Computed values

When I substituting for Se in a sheet of VSe2 (4.17% I) is calculated with HSE06 (remark: doubtful), the theoretical widest DOS gap near the Fermi level E_F is 0.516 eV and the theoretical HOMO-LUMO energy gap ΔE_HL is 0.516 eV.
We ran HSE06 on a Te_P center (site 3 of 4) in ordered InP0.5As0.5 (space group P3m1, trigonal) (1 of 12 replaced) (remark: doubtful: it includes the strain energy of another functional's geometry) and found that its substitution energy E_sub is 0.8 eV.
We ran r2SCAN on Ti8Co6PdPt (space group P2/m) (remark: doubtful) and found that its average volume per atom is 14 Å3/atom.
We ran HISS on W substituting for Ti (next to 8 Al and 4 Ti) in Ti3AgAl4 (space group P2/m) (8.33% W) and found that its DOS within ~0.4 eV of E_F is 0.399 states/eV per atom.
We ran r²SCAN+rVV10 on the (100) surface of MgInAl (space group P4/nmm) (6.2 Å film) (remark: doubtful) and found that its DOS within ~0.2 eV of E_F is 0.381 states/eV per atom.
We ran r²SCAN+SOC on Au2CaMg (11-20) (space group R-3m, rhombohedral) (9.3 Å thick film) and found that its DOS within ~0.2 eV of E_F is 0.439 states/eV per atom.
We ran BEEF-vdW on an As_P center in PTeU (space group I4/mmm, tetragonal) (1 of 10 replaced) (remark: doubtful: it includes the strain energy of another functional's geometry) and found that its substitution energy E_sub is 0.2 eV.
We ran r²SCAN+rVV10 on C3Ge3Si4Sn2 (space group Pm, monoclinic) (remark: doubtful) and found that its DOS within ~0.4 eV of E_F is 0.210 states/eV per atom.